Simulation summary

With r²SCAN, we obtain for AuInSn(001) (C2/m) (film thickness 17.4 Å) an E_vac − EF of 4.12 eV.
Calculations on ZrTiN₂(010) (Pmmn) (film thickness 4.5 Å) with PBEsol yield an E_vac − EF of 2.54 eV.
With PBEsol, we obtain for C14 HfAl₂(101̄0) (P6₃/mmc) (film thickness 13.6 Å) an E_vac − EF of 3.96 eV.
Calculations on BaPb₃(0001) (R3̄m) (film thickness 5.7 Å) with LDA yield an E_vac − EF of 2.94 eV.
With PBE, we obtain for 4H-Cu(101̄0) (P6₃/mmc) (film thickness 6.7 Å) an E_vac − EF of 4.64 eV. In the lab, Cu (Fm-3m) shows a work function of 4.4 eV (clean surface).
With LDA, we obtain for Ni(001) (Fm3̄m) (film thickness 5.3 Å) an E_vac − EF of 4.98 eV. Experiment gives it a work function of 5.22 eV ((001) face).
Calculations on TaMoC₂(100) (Imm2) (film thickness 5.9 Å) with r²SCAN yield an E_vac − EF of 4.11 eV.
Calculations on Ru₂P(111) (Fm3̄m) (film thickness 6.3 Å) with vdW-DF yield an E_vac − EF of 4.33 eV.
With PBE, we obtain for TaNbW₂Si₈(010) (Cmm2) (film thickness 4.0 Å) an E_vac − EF of 4.52 eV.
With LDA, we obtain for GaSb(100) (I4̄m2) (film thickness 21.8 Å) an E_vac − EF of 4.42 eV. In experiments on GaSb (F-43m), the work function is 4 eV (single crystal, (100) face, p-type).
With PBE, we obtain for L10 PdAu(110) (film thickness 12.0 Å) an E_vac − EF of 5.31 eV.
With r²SCAN, we obtain for rhombohedral LaCuO₃(112̄0) (film thickness 8.2 Å) an E_vac − EF of 6.27 eV.